First-principles data

- GaV in Pmma: r2SCAN volume 14.4 Å³ per atom
- AgAuCl2 in C2/m: r²SCAN+rVV10 volume 24.7 Å³ per atom